Computed values

According to PBEsol, niobium metal (Nb) [Im$\bar{3}$m] (in shear on (112) along [-1-11], other stresses relaxed) (remark: the same calculation in r2SCAN missed its lab check) has an ideal shear strength (first maximum of the true stress) of 7.01 GPa.

According to PBEsol, C [Fd-3m] (under a constant hydrostatic tension of 2 GPa, in shear on (111) along [11-2], other stresses relaxed, stress and strain counted from the hydrostatic state) (remark: not checked against measurements) has an ideal shear strength (first maximum of the true stress) of 91.8 GPa and a γ$_{eng}$ at τ$_{peak}$ of 31.5 %.

According to PBEsol, RuAl [Pm-3m] (in shear on (112) along [-1-11], other stresses relaxed) (remark: the same calculation in r2SCAN missed its lab check; in r2SCAN an instability sets in before the peak) has an ideal shear strength (first maximum of the true stress) of 16.2 GPa.

According to r2SCAN, zirconium boride (ZrB$_2$) [P6/mmm] (AlB2-type structure, in shear on (10-10) along [0001], other stresses relaxed) (remark: this method missed its lab check; the crystal gives way abruptly) has an ideal shear strength (first maximum of the true stress) of 48.1 GPa.

According to HSE06 on r²SCAN geometries, magnesia (MgO) [Fm$\bar{3}$m] (in shear on (111) along [1-10], other stresses relaxed) (remark: the same calculation in r2SCAN missed its lab check; in r2SCAN an instability sets in before the peak) has a theoretical strength in shear τ$_{th}$ (estimated at the strain of the r²SCAN stress peak) of 18.5 GPa.

According to PBEsol, an ordered alloy with In on 1 of 6 Ga sites in GaN [P63mc] (wurtzite structure, neutral Ga5InN6 cell of symmetry P31m, in shear on (10-10) along [-12-10], other stresses relaxed) (remark: not checked against measurements; earlier instabilities weren't tested) has an ideal shear strength (first maximum of the true stress) of 16.5 GPa, a γ$_{eng}$ at τ$_{peak}$ of 28 % and a solute-induced relative change in the ideal shear strength (ISS) of the host of -13.8 %.

According to r2SCAN, gallia (Ga$_2$O$_3$) [C2/m] (β-gallia-type structure, axes b < c < a, β = 104°, in shear on (001) along [010], other stresses relaxed) (remark: this method missed its lab check) has an ideal shear strength (first maximum of the true stress) of 3.84 GPa and an ideal-strength-to-shear-modulus ratio of 0.075.

At the RPBE level, tantalum mononitride (TaN) [P$\bar{6}$m2] (WC-type structure, in shear on (10-11) along [-12-10], other stresses relaxed) (remark: the same calculation in r2SCAN missed its lab check) shows an ideal shear strength (first maximum of the true stress) of 27.1 GPa.

According to PBEsol, tantalum metal (Ta) [Im$\bar{3}$m] (under a constant hydrostatic pressure of 4 GPa, in shear on (112) along [-1-11], other stresses relaxed, stress and strain counted from the hydrostatic state) (remark: not checked against measurements; in r2SCAN an instability sets in before the peak) has an ideal shear strength (first maximum of the true stress) of 7.44 GPa and a γ$_{eng}$ at τ$_{peak}$ of 19.8 %.

According to HSE06 on r²SCAN geometries, Si [Fd-3m] (under a constant hydrostatic pressure of 8 GPa, in shear on (111) along [11-2], other stresses relaxed, stress and strain counted from the hydrostatic state) (remark: not checked against measurements; a rough estimate, from a coarse k-mesh) has a theoretical strength in shear τ$_{th}$ (estimated at the strain of the r²SCAN stress peak) of 8.55 GPa.

According to HSE06 on r²SCAN geometries, Ge [Fd-3m] (in shear on (001) along [100], other stresses relaxed) (remark: the same calculation in r2SCAN missed its lab check; a rough estimate, from a coarse k-mesh) has a theoretical strength in shear τ$_{th}$ (estimated at the strain of the r²SCAN stress peak) of 10.7 GPa.

According to r2SCAN, Al2O3 [R-3c] (corundum-type structure, in shear on (01-12) along [0-111], other stresses relaxed) (remark: this method missed its lab check) has an ideal shear strength (first maximum of the true stress) of 31.1 GPa and an ideal-strength-to-shear-modulus ratio of 0.161.

At the RPBE level, Si3N4 [P63/m] (β-Si3N4-type structure, in shear on (11-20) along [0001], other stresses relaxed) (remark: the same calculation in r2SCAN missed its lab check) shows an ideal shear strength (first maximum of the true stress) of 21.1 GPa.

At the r2SCAN level, MoSi2 [I4/mmm] (C11b structure, in shear on (011) along [100], other stresses relaxed) (remark: this method missed its lab check; in r2SCAN an instability sets in before the peak) shows an ideal shear strength (first maximum of the true stress) of 27.9 GPa and an ideal-strength-to-shear-modulus ratio of 0.136.

According to r2SCAN, boron nitride (BN) [F$\bar{4}$3m] (in shear on (111) along [-1-12], other stresses relaxed) (remark: this method missed its lab check) has an ideal shear strength (first maximum of the true stress) of 90.2 GPa and an ideal-strength-to-shear-modulus ratio of 0.250.

At the RPBE level, lithium metatantalate (LiTaO$_3$) [R3c] (LiNbO3-type structure, in shear on (11-20) along [1-100], other stresses relaxed) (remark: the same calculation in r2SCAN missed its lab check; in r2SCAN an instability sets in before the peak) shows an ideal shear strength (first maximum of the true stress) of 6.87 GPa.